## CaBeO2 (I-42d)
r²SCAN+rVV10 results
magnetic moment per atom: 0.0 Bohr magnetons per atom

## LiBa2I5 (I4/mcm)
r²SCAN+rVV10 results
formation enthalpy: -1.8 eV/atom

## Ca2MgO2Br2 (P3m1)
r²SCAN+rVV10 results
formation enthalpy: -2.4 eV/atom

## Ti2CBi2 (R-3m)
LDA results
atomic volume: 19 Å3/atom

## SnO (I41/a)
r2SCAN results
formation enthalpy: -1.4 eV/atom
expt.: SnO (tetragonal, P4/nmm): formation enthalpy -286 kJ/mol

## Ca4Al6O12Te (I-43m)
r2SCAN results
atomic volume: 17 Å3/atom

## TcPt3B (P-3m1)
r2SCAN results
formation enthalpy: -0.2 eV/atom

## marshite (CuI)
r²SCAN+D4 results
formation enthalpy: -0.2 eV/atom
expt.: formation enthalpy -67.8 kJ/mol (298.15 K)